| Crystal | Case | Functional | Remark | Quadrupole interaction constant C_Q of the ⁷¹Ga nucleus [MHz] |
|---|---|---|---|---|
| amorphous GaZnO_x (Ga/Zn = 1/2) | Ga atom (bonded to 4 O; 3.38 Å from the defect) at an O vacancy holding two H (charge 0; as two H on metals; the missing O was bonded to 2 Ga and 1 Zn; nearest metals Zn at 1.7 Å, Ga at 2.3 Å, Ga at 2.3 Å, Zn at 3.4 Å and Ga at 3.4 Å) | LAK on r2SCAN geometries | such values missed their lab check; a learned potential made the glass | 15.8 |